monoclinic ordered HfS₁.₅Se₀.₅ (No. 6) (-1.5% biaxial strain in the (100) plane) was studied in LDA, where its mean atomic volume equals 20.8 Å³ per atom.
Within r2SCAN, rhombohedral InAu₃Sc₄ (No. 166) (+2% biaxial strain in the (10-10) plane) is found to have a computed band gap of 0.00 eV.
rhombohedral Zr₃S₂Se₄ (No. 146) (at 1.5 GPa) was studied in SevenNet-l3i5+D3(BJ) (machine-learned potential) (remark: without LO-TO splitting), where its ω_max(Γ) equals 335 cm⁻¹.
trigonal Al₅GaN₆ (No. 157) was studied in PET-OMAD-S (machine-learned potential), where its mean atomic volume equals 10.6 Å³ per atom.